DFT results

r2SCAN run on indium arsenide (InAs) (F-43m), uniaxial tension along [100] superimposed on a constant hydrostatic tensile stress of 2 GPa, other stress components relaxed, stress and strain relative to the hydrostatic state finished: d(In–As) of the most stretched bond at tensile strain ε = 27.5% = 2.861 Å, d(In–As) of the most stretched bond at tensile strain ε = 30% = 2.881 Å, d(In–As) of the most stretched bond at tensile strain ε = 32.5% = 2.900 Å, d(In–As) of the most stretched bond at tensile strain ε = 35% = 2.920 Å, d(In–As) of the most stretched bond at tensile strain ε = 37.5% = 2.936 Å, d(In–As) of the most stretched bond at tensile strain ε = 40% = 2.947 Å